Simulation summary

monoclinic ordered In0.75Ga0.25Se0.75S0.25 (Cm, #8), under uniaxial strain of +0.5% in the [001] direction; SevenNet-0+D3(BJ) (machine-learned potential) (remark: without LO-TO splitting); ω_max(Γ): 266 cm⁻¹
tetragonal NaMg2AlS4 (I-42m, #121), under biaxial strain of +1.2% in the (100) plane; r2SCAN meta-GGA; unit cell dimension c: 10.27 Å; density: 2.054 g cm⁻³; avg. NN distance r_NN: 2.369 Å; shortest Mg–neighbor distance in the first coordination shell: 2.471 Å; largest Mg–ligand distance in the first coordination shell: 2.479 Å; lattice strain Δd/d_0 of the (100) planes: -1.311 %
Al4GaN5 (Immm); DFT-LDA; electron band mass: 0.52 m0
orthorhombic BaMgGe (Pnma, #62); SevenNet-0 (machine-learned potential); arithmetic mean of the Voigt and Reuss shear moduli: 10.01 GPa; aggregate Young's modulus Y (VRH): 26.59 GPa; VRH Poisson's ratio: 0.328; aggregate compressional wave velocity V_P: 2.984 km s⁻¹; isotropic aggregate V_S: 1.510 km s⁻¹; Debye temperature from elastic constants: 163.0 K